Formula; Symmetry; System; Functional; Remark; Result
tetragonal Ta₄N₅; I4/m; oxygen interstitial (Oᵢ), in equilibrium with H₂O and H₂ at 1 bar each, compound phases excluded; RPBE on rescaled r2SCAN geometries; not checked against measurements; "base-10 logarithm of the solid solubility of oxygen at 100 °C in atoms per matrix atom -49.5; base-10 logarithm of the solid solubility of oxygen at 400 °C in atoms per matrix atom -28.6; base-10 logarithm of the solid solubility of oxygen at 800 °C in atoms per matrix atom -18.7"
elementary step CH₃CH(CH₂)OH* + * → CH₃C(CH₂)OH* + H* on W(110); -; -; r2SCAN+rVV10//rev-vdW-DF2; the same calculation in rev-vdW-DF2 missed its lab check; activation barrier relative to the adsorbed reactant 0.16 eV
V_N near the Al₂O₃/GaN(0001) interface; -; at a depth of 0.9 Å in GaN, measured from interface 2 between its N face (000-1) and Al₂O₃; HISS; "one site in one model; a metastable level in HSE06; a lower state of another sort isn't counted; the same calculation in HSE06 missed its lab check"; (+3/+2) charge transition level above the VBM of GaN 1.19 eV
4H-SiC; P6₃mc; missing carbon atom adjacent to sulfur incorporated on the carbon sublattice (v_C–S_C), ground-state configuration in each charge state; HSE06; not checked against measurements; "formation energy relative to the unstrained crystal at -1.5% hydrostatic volume strain, charge +1, Fermi energy at the valence band edge 156 meV; formation energy relative to the unstrained crystal at +1.5% hydrostatic volume strain, charge +1, Fermi energy at the valence band edge -161 meV; change in defect formation energy at -2% biaxial strain in the (001) plane for charge state +1, with the Fermi level at the VBM 64 meV; formation enthalpy change of the defect in charge state +1 with uniaxial loading along [100] to -1% strain, preferred orientation, Fermi energy at the valence-band edge 8 meV; formation enthalpy change of the defect in charge state +1 with uniaxial loading along [100] to +1% strain, preferred orientation, Fermi energy at the valence-band edge -99 meV"
vapor-phase conversion of WO₂Cl₂ and SiH(CH₃)₃ into WH(O)₂Cl and SiCl(CH₃)₃ by exchange of ligands; -; -; transition-state theory with Eckart tunneling on CCSD(T)//ωB97X-D3(BJ); "not checked against measurements; its basis overbinds saddles with such heavy atoms, so the barrier is probably too low"; "log10 of the bimolecular rate constant in cm³/(molecule·s) at 100 °C (high-pressure limit) -25.7; log10 of the bimolecular rate constant in cm³/(molecule·s) at 200 °C (high-pressure limit) -23.4; log10 of the bimolecular rate constant in cm³/(molecule·s) at 300 °C (high-pressure limit) -21.9; log10 of the bimolecular rate constant in cm³/(molecule·s) at 400 °C (high-pressure limit) -20.9"
bare RuAl(110); -; ordered monolayer of the thiol C18H38S (R-SH → RS* + ½ H2, R = octadecyl); rev-vdW-DF2; "this kind of calculation missed its lab check; r2SCAN+rVV10's magnetism here may be an artefact"; energetically most favorable coverage on a per-molecule basis (out of 3.19, 3.99 and 5.32) 3.99 molecules/nm²
α-Al₂O₃; -; tantalum incorporated on the aluminum sublattice (Ta_Al), charge -1, spin 3/2, about C3 symmetry, nucleus: Ta with 6 O at 2.11 to 2.16 Å, part of the defect and with the most spin; PBEsol on HSE06 geometries; "transition-metal guests' couplings missed their lab check; much of the isotropic part may be the PAW potential's error; the PAW potential made test molecules' isotropic parts too large; the orbital term is left out, and may be large; the isotropic part lacks core polarization"; isotropic hyperfine interaction parameter for tantalum-181 -277 MHz
ordered Hf₀.₅Zr₀.₅O₂; Pc; strontium incorporated on the hafnium sublattice adjacent to silicon incorporated on the hafnium sublattice (Sr_Hf–Si_Hf), polar orthorhombic phase, Hf and Zr in alternate (001) planes, charge -1, spin 1/2, about C1 symmetry, nucleus: Si with 4 O at 1.66 to 1.68 Å, part of the defect, 3.02 Å from the atom with the most spin; r2SCAN on HSE06 geometries; this charge is never the stable one; Voronoi atomic spin population ρ -0.002 electrons
gas-phase reaction Al(CH3CH(CH3)O)(CH3)2 + SiCl(OSiH3)3 → Al(CH3)2Cl + Si(OSiH3)3(OCH(CH3)2); -; "second reactant: a molecular model of a chloride; surface modeled: silica"; ωB97M-V//ωB97X-D3(BJ); not checked against measurements; "reaction free energy ΔG at 200 °C and 1 bar -41.4 kJ mol⁻¹; reaction free energy ΔG at 300 °C and 1 bar -39.8 kJ mol⁻¹; reaction free energy ΔG at 400 °C and 1 bar -38.3 kJ mol⁻¹"
Cu2O; Pn-3m; Cl on O's site next to a vacancy of O, in its lowest form at each charge; HSE06; not checked against measurements; "min eig(P_ij), elastic dipole tensor, q = +1, E_F − E_VBM = 0 (positive for expansion) 1.2 eV; P_2 (principal elastic dipole components ordered P_1 ≤ P_2 ≤ P_3, positive = expansive), q = +1, E_F = E_VBM 1.3 eV; highest principal component of the elastic dipole tensor, P_max (charge state +1, Fermi level at the valence band maximum, positive for expansion of the host) 2.4 eV"
SiBr₂I(ads) → SiBrI(ads) + Br(ads) on clean Si-terminated ZrSi₂(021), axes c < a < b; -; -; optB88-vdW//rev-vdW-DF2; "the same calculation in rev-vdW-DF2 missed its lab check; the saddle is mainly another motion than the bond's breaking"; activation barrier relative to the adsorbed reactant 0.28 eV
monoclinic HfO₂; P2₁/c; lanthanum incorporated on the hafnium sublattice adjacent to carbon incorporated on the oxygen sublattice (La_Hf–C_O), oxygen site having 4 hafnium neighbours, mean distance 2.20 Å, excess of spin-up over spin-down worth 0 μB at charge -1 and 1 μB at charge -2, charge -2 relaxed to a metastable form; DD-r2SCAN; "a lower electronic state was found; such values missed their lab check"; "E_rel (q = -1, from the q = -2 geometry) 2.07 eV; S (q = -1, from the q = -2 geometry) 52; effective phonon frequency ħΩ for charge state -1 in the -1/-2 configuration coordinate diagram 37 meV; effective phonon frequency ħΩ for charge state -2 in the -1/-2 configuration coordinate diagram 28 meV"
amorphous Si2N2O with 1.7 NH2, 3.4 OH and 3.4 NH per nm²; -; etch step (*N)(*O)2Si(OH) + H2O(g) → (*N)(*O)Si(OH)2 + *OH (H2O breaking the Si-O back bond), at the Si that starts bonded to O at 1.62, O at 1.63, O at 1.63 and N at 1.71 Å, whose 1.63 Å bond breaks, 1.18 nm² cell; transition-state theory on RPBE//r2SCAN+rVV10; "r2SCAN+rVV10 missed its lab check on barriers; a higher saddle may lie on the way; its edge-sharing tetrahedra may be unusually reactive; one patch of a glass that a learned potential made; one site of one small amorphous model; the surface is metastable, as it has a lower form"; "log10 reaction rate (s⁻¹ per free site, from gas, 1 Torr, 250 °C) -11.1; log10 reaction rate (s⁻¹ per free site, from gas, 1 Torr, 600 °C) -5.9; log₁₀ of the surface reaction rate constant k (s⁻¹) from the adsorbed state at 25 °C -15.3; log₁₀ of the surface reaction rate constant k (s⁻¹) from the adsorbed state at 250 °C -3.1; log₁₀ of the surface reaction rate constant k (s⁻¹) from the adsorbed state at 600 °C 3.4"
the gas-phase dissociative electron attachment e⁻ + SbH2(NHtBu) → SbH(NHtBu) + H⁻; -; -; CCSD(T)//ωB97X-D3(BJ); not checked against measurements; thermochemical onset at 0 K 1.95 eV
HfO₂ (polar orthorhombic Pca2₁) doped with Er on 6.25% of the cation sublattice and charge-balanced by vacancies on 1.56% of O sites; -; 0% biaxially strained (111) film, disorder represented by a single Hf₃₀Er₂O₆₃ SQS, concerted polarization flip along the tetragonal pathway; r2SCAN+rVV10; -; "mean displacement of the anion sublattice relative to the cation sublattice 0.539 Å; effective charge per anion over the polarisation reversal path -1.94 e"
In-Ga-O in the amorphous phase (In:Ga at. ratio 1:1); -; "O atom (neighbours Ga at 1.84 Å (which has 4 O), In at 2.08 Å (5 O), In at 2.14 Å (5 O); 3.66 Å from the defect) at an O vacancy (charge +2; the missing O was bonded to 1 In and 2 Ga; nearest metals Ga at 1.7 Å, Ga at 1.8 Å, In at 2.1 Å, Ga at 2.9 Å and Ga at 3.2 Å)"; LAK ΔSCF on r2SCAN geometries; "not checked against measurements; a learned potential made the glass; includes a lasting rearrangement of the glass; without the cell's charged background, about 0.2 eV higher per unit of positive charge"; oxygen 1s core-level binding energy minus its mean value in the film without defects 0.27 eV
Rh(CH2CHCHCH2)Cp adsorbed on Rh(111) precovered with 12.7 H per nm²; -; supercell area of 1.57 nm²; RPBE//rev-vdW-DF2; the same calculation in rev-vdW-DF2 missed its lab check on clean surfaces; "formation energy (against Rh(CH2CHCHCH2)Cp(g)) 0.44 eV; adsorption energy penalty vs. the clean surface (positive = weaker binding) 1.01 eV"
gas-phase protolysis Ir(CH2CHCHCH2)Cp + HCl → Ir(CH2CHCHCH2)Cl + CpH; -; -; r2SCAN-D4//ωB97X-D3(BJ); "the same calculation in ωB97M-V missed its lab check on activation energies; the saddle lies below the separated products"; activation enthalpy at 298 K relative to the separated reactants on the singlet surface 86.2 kJ mol⁻¹
(111) face of β-PbF₂; -; reaction Pb* + 2 F* + 2 pyridine(g) → Pb vacancy + PbF2(py)2(g) (py = pyridine) at a top Pb atom (originally bonded to 7 F), 1.35 nm² supercell; ωB97M-V//r2SCAN+rVV10; "not checked against measurements; the vacancy's form may be peculiar to r2SCAN+rVV10"; net reaction energy per atom removed 1.37 eV
In-Zn-O in the amorphous phase (In:Zn at. ratio 2:1); -; "In atom (bonded to 5 O; 2.99 Å from the defect) at interstitial H (charge +1; as a hydroxyl; nearest metals Zn at 2.3 Å, In at 2.6 Å, In at 2.7 Å, In at 2.8 Å and In at 3.0 Å)"; r2SCAN; "not checked against measurements; a learned potential made the glass; without the cell's charged background, about 0.2 eV higher per unit of positive charge; with the core hole its sign may differ"; "In 1s binding energy shift in the initial-state approximation, relative to the In mean in the pristine film -0.12 eV; initial-state ΔBE(In 1s) vs. the same atom without the defect 0.14 eV"
tetragonal Al₃Ti; I4/mmm; missing titanium atom adjacent to the carbon interstitial (v_Ti–Cᵢ), Strukturbericht D0_22; PBEsol + defect scattering theory; "not checked against measurements; probably only metastable against splitting into two defects"; average residual resistivity per at.% over crystal directions, dilute limit 35.3 μΩ cm per at.%
unfunctionalized RuO₂(110); -; ordered monolayer of the amine C4H11N (R-NH2 → RNH2*, R = butyl), 3.4 molecules/nm², 2 per cell; rev-vdW-DF2; "not checked against measurements; r2SCAN+rVV10's magnetism here may be an artefact; without spin, though the layer may be magnetic"; "SAM formation energy per molecule vs the unfunctionalized surface and gas-phase precursor (negative if exothermic) -2.17 eV; energy change per unit area on reaction of the gas with the uncoated surface (negative if energy is released) -7.4 eV/nm²"
gaseous Si(nPr)Cl2; -; name: dichloro(propyl)silicon; binary-encounter-Bethe (BEB) theory on G0W0 levels//ωB97X-D3(BJ); not checked against measurements; "electron collisional ionisation rate coefficient in a Maxwellian plasma with kT_e = 2 eV 4.3e-16 m³/s; electron collisional ionisation rate coefficient in a Maxwellian plasma with kT_e = 3 eV 3.7e-15 m³/s; electron collisional ionisation rate coefficient in a Maxwellian plasma with kT_e = 5 eV 2.5e-14 m³/s; electron collisional ionisation rate coefficient in a Maxwellian plasma with kT_e = 10 eV 1.3e-13 m³/s"
AlSb; F-43m; interstitial Zn, neutral, 1e20 defects/cm³; PBEsol (partly with r2SCAN force constants) + T-matrix and Boltzmann transport; the same calculation in r2SCAN missed its lab check; "phonon thermal conductivity k_ph at room temperature for a Casimir length of 20 nm 3.85 W/m·K; phonon thermal conductivity k_ph at room temperature for a Casimir length of 100 nm 7.48 W/m·K; phonon thermal conductivity k_ph at room temperature for a Casimir length of 1000 nm 13.1 W/m·K"
gas-phase silylation Cu(acac)2 + SiHCl₃ = Cu(SiCl₃)(acac) + Hacac; -; Hacac: acetylacetone (enol), acac: acetylacetonate; transition-state theory with Eckart tunneling on ωB97M-V//ωB97X-D3(BJ); not checked against measurements; "log10(k_∞/k_coll) at 100 °C -23.6; log10(k_∞/k_coll) at 200 °C -19.8; log10(k_∞/k_coll) at 300 °C -17.3; log10(k_∞/k_coll) at 400 °C -15.6"
uncovered (111) face of iridium; -; C atom (bonded to 2 H, and to 2 Ir of the surface) of intact adsorbed CH2, at a coverage of 0.98/nm²; r2SCAN+rVV10; at best metastable, as a reacted form is lower; "shortest C–H bond length 1.09 Å; length of the longest carbon–hydrogen bond 1.10 Å; adsorbate–surface C–Ir bond length 2.06 Å; height relative to the topmost heavy atom of the surface before adsorption 1.7 Å"
NH₂/H-terminated AlN(10-10) (one NH₂ on each surface Al, one H on each surface N); -; band of the antisymmetric Al-N stretch of NH bonded to three Al (one mode per cell) at the reacting site before the step N-H* + MoO2Cl2 → N-MoO2Cl* + HCl, 0.9 nm² surface cell; PBEsol; -; average length of the stretching bonds 1.900 Å
rutile TiO₂; -; hydrogen interstitial adjacent to gallium incorporated on the titanium sublattice (Hᵢ–Ga_Ti), charge -1, spin 1/2, about C1 symmetry, nucleus: O with 3 Ti at 1.87 to 2.04 Å, 2.04 Å from the atom with the most spin; DD-PBE0 on HSE06 geometries; the sign means little, as η is near 1; e²qQ/h for ¹⁷O 1.20 MHz
bare Re(0001); -; ordered monolayer of the carboxylic acid C19H38O2 (R-COOH → RCOO* + ½ H2, R = octadecyl), 4.36 molecules per nm², 2 per cell; optB88-vdW on rev-vdW-DF2 geometries; not checked against measurements; SAM formation energy per molecule vs the unfunctionalized surface and gas-phase precursor (negative if exothermic) -3.59 eV
perovskite phase of GdScO₃; -; (111) film, 0% epitaxial strain, P21/c structure, pseudocubic cell with a ≤ b ≤ c; PBEsol; "the same calculation in PBEsol on the r2SCAN+rVV10 structure missed its lab check; functionals give different space groups"; "optical dielectric constant along the a axis 4.66; high-frequency dielectric constant along b 4.95; c-axis electronic dielectric constant 4.95"
reaction SiH₂I₂* → SiHI₂* + H* on Co/Si-terminated CoSi(100) precovered with 1.9 (EtCp) per nm²; -; supercell area of 1.56 nm²; harmonic transition-state theory on RPBE//rev-vdW-DF2; -; "300 °C reverse rate constant per site at unit coverages, log10(k/s⁻¹) 11.3; log10(reaction probability per collision from the gas) at 300 °C, site blocking by the layer ignored 0.0"
glassy InGaZnO₄; -; "O atom (neighbours Ga at 1.83 Å (which has 3 O), Ga at 1.87 Å (4 O), Zn at 2.12 Å (4 O); 2.51 Å from the defect) at an O vacancy holding one H (charge 0; as H on metal; the missing O was bonded to 1 In, 1 Ga and 2 Zn; nearest metals Zn at 2.0 Å, Zn at 2.0 Å, Ga at 2.5 Å, In at 2.6 Å and Ga at 3.3 Å)"; r2SCAN; "not checked against measurements; a learned potential made the glass; this form is never the stable one in HSE06"; "¹⁷O Fermi contact term -61.3 MHz; oxygen-17 principal hyperfine parameter A of smallest magnitude -44.1 MHz; principal value of A(¹⁷O) with the second-largest magnitude -44.8 MHz; largest-magnitude principal value of the ¹⁷O hyperfine tensor -94.9 MHz"